Calculated properties

Mg₂CdO₃ (#164) (at 4 gigapascals) was studied in HSE12, where its calculated minimum vertical band gap equals 4.469 eV.